## AlN(0001), with three F for every four top Al atoms, surface Al atom (bonded to F and 3 N; 1.7 Å below the adsorbate-free surface's top heavy atom) beside reacted SiMe3Cl (split into C3H9Si (on F) and Cl (on Al)), coverage 1.00 per nm²
r2SCAN ΔSCF on r2SCAN+rVV10 geometries results
remark: its lab check passed, but had no case like this; the slab has an unscreened polarization field; the slab's own field lowers the top's lines by roughly 0.55 eV against the substrate's; other products may be lower
core-level Al 2p3/2 binding-energy shift (relative to the substrate's own line): -0.39 eV
initial-state part of the Al 2p3/2 shift (relative to the substrate's own line): -0.81 eV

## bare α-Al2O3(0001), surface Al atom (bonded to 3 O, and to Cl of the adsorbate; 0.3 Å above the adsorbate-free surface's top heavy atom) beside intact adsorbed WOCl4, coverage 0.73 per nm²
PBEsol ΔSCF on r2SCAN+rVV10 geometries results
remark: its lab check passed, but had no case like this; partly dissociated, with a bond stretched by over 18%; at best metastable, as a reacted form is lower; a bond of the surface opens
core-level Al 2p3/2 binding-energy shift (relative to the substrate's own line): 0.22 eV